Calculated properties

compound & symmetry & case & experiment & theory & remark & result \\
\hline
tetragonal Zn2SiO4 & I-42d, #122 & point defect H_i^0, 28-atom cell & undoped Zn2SiO4 (willemite, R-3): band gap = 5.4 eV & LDA & - & calculated maximum bandgap in the neighbourhood of the Fermi energy 2.657 eV; calculated HOMO-LUMO gap 0.000 eV \\
WMo2 & Fmmm & (010) surface, 11.2 Å film & - & PBEsol & doubtful: it includes the strain energy of another functional's geometry & specific surface energy 3.25 J/m^2 \\